Task: estimate the r2SCAN+rVV10 result for MgAsSe3 [R-3, rhombohedral].
Answer: formation energy per atom -0.6 eV atom⁻¹